DFT results

GGA-PBEsol gives BaNiPdAs2 (space group No. 10) (2/2 superlattice) an average distance from Ni to its 4 nearest neighbors of 2.365 Å and an average distance from Pd to its 4 nearest neighbors of 2.499 Å.